N12-SX run on K4CdP2 [R-3m, rhombohedral] finished: mean atomic volume = 35.4 Å3/atom